Calculations on orthorhombic Ti<sub>7</sub>Rh<sub>9</sub> [No. 35] with r²SCAN yield a density ρ of 8.95 g/cm3, a cohesive energy per atom of 5.87 eV per atom and a density of states at the Fermi level of 0.77 per eV per atom.

Calculations on cubic TaRuP [No. 216] with r²SCAN yield a density ρ of 10.55 g/cm3, an energy relative to competing phases of 223 meV per atom and a cohesive energy per atom of 6.50 eV per atom.

Calculations on monoclinic LuAs₂P₃ [No. 11] with r²SCAN yield a density ρ of 5.53 g/cm3, an energy relative to competing phases of 54 meV per atom and a cohesive energy per atom of 3.92 eV per atom.

With r2SCAN+rVV10, we obtain for hexagonal ScB [No. 194] a density ρ of 3.37 g/cm3, an energy relative to competing phases of 31 meV per atom, a cohesive energy per atom of 5.92 eV per atom and a density of states at the Fermi level of 0.57 per eV per atom.

Calculations on tetragonal Mg<sub>5</sub>Pd<sub>8</sub>Pt<sub>11</sub> [No. 123] with r²SCAN yield a density ρ of 14.24 g/cm3, an energy relative to competing phases of 19 meV per atom, a cohesive energy per atom of 4.80 eV per atom and a density of states at the Fermi level of 0.83 per eV per atom.

Calculations on RbBr3 [Cmc21] with r2SCAN+rVV10 yield a density ρ of 3.76 g/cm3, an energy relative to competing phases of 26 meV per atom and a cohesive energy per atom of 2.36 eV per atom.

Experiment gives WS2 (P63/mmc) a density of 7.733 g/cm³ (tungstenite, hexagonal, 299 K, X-ray cell volume) and a cohesive energy of 5.78 eV per atom. Calculations on 2H-WS<sub>2</sub> with r2SCAN+rVV10 yield a density ρ of 7.58 g/cm3, an energy relative to competing phases of -916 meV per atom and a cohesive energy per atom of 5.77 eV per atom.

Calculations on Pb4OSe3 [Pmmn] with r2SCAN+rVV10 yield a density ρ of 8.25 g/cm3, an energy relative to competing phases of 55 meV per atom and a cohesive energy per atom of 3.69 eV per atom.

Calculations on alpha-TiNBr [No. 59] with r2SCAN+rVV10 yield a density ρ of 4.31 g/cm3 and a cohesive energy per atom of 5.37 eV per atom.

Calculations on YOsBeH6 [F-43m] with PBEsol yield a density ρ of 6.14 g/cm3 and a density of states at the Fermi level of 0.21 per eV per atom.

With r²SCAN, we obtain for orthorhombic HgSiSe<sub>3</sub> [No. 20] a density ρ of 5.58 g/cm3, an energy relative to competing phases of 17 meV per atom and a cohesive energy per atom of 2.95 eV per atom.

In experiments on CaLa2S4 (Th3P4 type, I-43d), the density is 4.48 g/cm³ (direct density measurement). With r2SCAN+rVV10, we obtain for tetragonal CaLa<sub>2</sub>S<sub>4</sub> [No. 122] a density ρ of 4.55 g/cm3 and a cohesive energy per atom of 5.80 eV per atom.

Experimentally, AgAuS (petrovskaite) has a density of 9.44 g/cm³ (X-ray density). Calculations on monoclinic AgAuS [No. 12] with PBEsol yield a density ρ of 9.64 g/cm3.

Calculations on orthorhombic K<sub>3</sub>PO<sub>2</sub>S<sub>2</sub> [No. 36] with r2SCAN+rVV10 yield a density ρ of 2.19 g/cm3, an energy relative to competing phases of 65 meV per atom and a cohesive energy per atom of 4.04 eV per atom.

Calculations on trigonal Na<sub>2</sub>HfSe<sub>3</sub> [No. 162] with r2SCAN+rVV10 yield a density ρ of 5.43 g/cm3, an energy relative to competing phases of 28 meV per atom and a cohesive energy per atom of 4.34 eV per atom.

In the lab, SbAsS3 (getchellite, P21/c) shows a density of 4.02 g/cm³ (from X-ray cell). Calculations on orthorhombic SbAsS<sub>3</sub> [No. 33] with r2SCAN+D4 yield a density ρ of 3.65 g/cm3.

Calculations on α-ZrI<sub>2</sub> with r2SCAN+rVV10 yield a density ρ of 5.94 g/cm3, an energy relative to competing phases of -57 meV per atom and a cohesive energy per atom of 4.01 eV per atom.

With r²SCAN, we obtain for hexagonal NaBa(CO<sub>3</sub>)F [No. 187] a density ρ of 3.98 g/cm3, an energy relative to competing phases of 30 meV per atom and a cohesive energy per atom of 5.44 eV per atom.

Calculations on cubic Li<sub>2</sub>LaIn [No. 216] with r²SCAN yield a density ρ of 4.37 g/cm3, an energy relative to competing phases of 89 meV per atom, a cohesive energy per atom of 2.69 eV per atom and a density of states at the Fermi level of 0.15 per eV per atom.

Calculations on hexagonal ScGa(CN<sub>2</sub>)<sub>3</sub> [No. 188] with r²SCAN yield a density ρ of 2.87 g/cm3, an energy relative to competing phases of 163 meV per atom and a cohesive energy per atom of 5.70 eV per atom.

With r²SCAN, we obtain for tetragonal KNi<sub>2</sub>Ge<sub>2</sub> [No. 139] a density ρ of 4.95 g/cm3, an energy relative to competing phases of 104 meV per atom, a cohesive energy per atom of 3.75 eV per atom and a density of states at the Fermi level of 0.52 per eV per atom.

With r²SCAN, we obtain for tetragonal SbBO<sub>4</sub> [No. 82] a density ρ of 4.13 g/cm3 and a cohesive energy per atom of 5.08 eV per atom.

With r2SCAN+D4, we obtain for ThGeTe4 [P4mm] a density ρ of 7.38 g/cm3, an energy relative to competing phases of 106 meV per atom and a density of states at the Fermi level of 0.18 per eV per atom.

As measured, ZnO (P63mc) has a density of 5.6 g/cm³ (zincite) and a cohesive energy of 3.78 eV per atom (heats of formation). Calculations on wurtzite ZnO with r2SCAN+rVV10 yield a density ρ of 5.77 g/cm3, an energy relative to competing phases of -954 meV per atom and a cohesive energy per atom of 3.93 eV per atom.

With r²SCAN, we obtain for orthorhombic PbSnTa<sub>2</sub>S<sub>4</sub> [No. 25] (non-spin-polarized) a density ρ of 7.88 g/cm3, a cohesive energy per atom of 5.20 eV per atom and a density of states at the Fermi level of 0.263 per eV per atom.

In the lab, ZnCu2GeS4 (tetragonal) shows a density of 4.3561 g/cm³ (calculated from X-ray cell). Calculations on kesterite ZnCu<sub>2</sub>GeS<sub>4</sub> with r²SCAN yield a density ρ of 4.41 g/cm3, an energy relative to competing phases of -6 meV per atom and a cohesive energy per atom of 3.69 eV per atom.

Calculations on tetragonal Zr<sub>4</sub>CuGe [No. 97] with r²SCAN yield a density ρ of 7.06 g/cm3, an energy relative to competing phases of 28 meV per atom, a cohesive energy per atom of 5.53 eV per atom and a density of states at the Fermi level of 1.21 per eV per atom.

Calculations on orthorhombic YPS [No. 62] with r²SCAN yield a density ρ of 4.20 g/cm3, an energy relative to competing phases of -41 meV per atom and a cohesive energy per atom of 5.29 eV per atom.

Calculations on PdAsS [P213] with r²SCAN yield a density ρ of 6.59 g/cm3, an energy relative to competing phases of -50 meV per atom, a cohesive energy per atom of 3.72 eV per atom and a density of states at the Fermi level of 0.48 per eV per atom.

When SnGeS3 (monoclinic, P21/c) is measured, the density is 3.879 g/cm³ (calculated from X-ray cell). Calculations on SnGeS3 [Ima2] with r2SCAN+rVV10 yield a density ρ of 4.02 g/cm3 and a cohesive energy per atom of 3.71 eV per atom.

Calculations on orthorhombic LaSnH [No. 63] with r²SCAN yield a density ρ of 6.71 g/cm3 and a density of states at the Fermi level of 0.22 per eV per atom.

Calculations on PbBi2Te2 [R-3m] with r2SCAN+rVV10 yield a density ρ of 8.71 g/cm3, an energy relative to competing phases of 165 meV per atom, a cohesive energy per atom of 2.77 eV per atom and a density of states at the Fermi level of 0.74 per eV per atom.